First-principles data

## AgVGe (space group P4/nmm)
optPBE-vdW results
formation energy: 0.1 eV per atom

## CaTl2Te4 (space group Cccm)
LAK results
remark: doubtful: it includes the strain energy of another functional's geometry
formation energy: -0.5 eV per atom